Simulation summary

* Ni₂CuAl₃ in Cmmm, #65: r²SCAN volume 12.1 A^3/atom
* Ca₂Nb₃Ge₄ in Pnma, #62: r²SCAN volume 19.2 A^3/atom